* amorphous InGaZnO4 of low density (4.75 g/cm³), Ga atom (bonded to 5 O at 1.82 to 2.08 Å), defect-free, quenched sample 4: r2SCAN with semicore states (remark: such values missed their lab check; a learned potential made the glass) C_Q(⁷¹Ga) -19.9 MHz